According to transition-state theory on optB88-vdW//r²SCAN+rVV10 (no better than guessing on published processes), the initial uptake of (1-ethyl-1,4-cyclohexadiene)(ethylbenzene)ruthenium with no inhibitor on Mo(110) (clean) vs. a-SiO₂ (4.1 OH nm⁻²) (P_prec = 10 Pa) (remark: r2SCAN+rVV10 missed its lab check on sticking probabilities; first steps on ideal surfaces, not a film's selectivity; one patch of a glass that a learned potential made; the reference surface relaxed to a lower form; the slab has a lower form; this approach missed its lab check on selectivity; uptake on Mo(110) may be too high; uptake on SiO2 is rough) has a log10 of the uptake rate on Mo(110) over that on SiO2 (150 °C) of 0.9.